Computed values

orthorhombic AgCuAu2Na12O8 (No. 38) by DFT (r2SCAN) -> formation energy referenced to the Cmmm phases of Na6AuCuO4 and Na6AuAgO4 1.232 meV atom⁻¹